{"formula": "amorphous HfO2 with 6.7 OH per nm²", "case": "reaction HfCl4 → HfCl3* + Cl* at a full inhibitor layer of benzotriazole (bound by benzotriazole + OH* → C6H4N3* + H2O; 4.2 per nm²), less one molecule per cell,, 1.19 nm² cell, gas at 10 Pa", "xc": "transition-state theory on r²SCAN+rVV10", "remark": "not checked against measurements; from a constrained structure, not a true saddle; one patch of a glass that a learned potential made; the top may be a constrained point on the way into the layer; with estimated vibrations", "activation energy for reaction out of the adsorbed state from the Arrhenius equation at 250 °C [eV]": 0.94, "log10 of the pre-exponential factor for the reaction from the adsorbed state in s⁻¹ at 250 °C": 14.4, "decadic logarithm of the rate coefficient in s⁻¹ for reaction out of the adsorbed state at 250 °C": 5.4, "log10(r_fwd / s⁻¹) per site at 250 °C, reverse reaction neglected": 1.3}
{"formula": "dried non-crystalline SiO2 featuring exposed, strained Si sites and free OH groups at an areal density of 1.4 nm⁻²", "case": "reaction C6H6N* + H2 → aniline + H* at a full inhibitor layer of aniline (bound by aniline → C6H6N* + H*; 1.4 per nm²), 1.45 nm² surface unit cell, gas-phase pressure of 10 Pa", "xc": "transition-state theory on ωB97M-V//r²SCAN+rVV10", "remark": "r2SCAN+rVV10 missed its lab check on layers' densities and losses; a higher saddle may lie on the way; a lower path may exist; one patch of a glass that a learned potential made; the slab has a lower form", "activation energy for reaction out of the adsorbed state from the Arrhenius equation at 250 °C [eV]": 2.43, "decadic logarithm of the rate coefficient in s⁻¹ for reaction out of the adsorbed state at 250 °C": -12.6, "log10 of the back-reaction rate constant in s⁻¹ at 250 °C": -4.8, "log10 of the reactive sticking coefficient at 250 °C": -25.8}